Simulation summary

Crystal; Case; Method; Remark; Number of film–electrode O–O contacts per unit area [per nm²]; Nearest film oxygen to electrode oxygen distance [Å]; Mean O–O contact length across the film/electrode interface [Å]; Areal density of O(film)–Ru(electrode) contacts [per nm²]; Smallest interatomic separation between film-side O and electrode-side Ru [Å]; avg. contact length, film O to electrode Ru [Å]
a shorted capacitor of polar (Pca21) Hf0.5Zr0.5O2 (001) between O-ended RuO2(100) electrodes; 8 cation planes thick, ordered alloy, rutile RuO2 strained to fit the film, abrupt single-domain model, polarization counted from cubic fluorite, with 1/2 O added for each outermost cation at its top interface, polarized away from the top interface, at the interface that the polarization points away from; r2SCAN+rVV10; "not checked against measurements; the film became distorted at an interface; the film reconstructed here"; 3.8; 1.41; 1.42; 7.6; 1.78; 1.91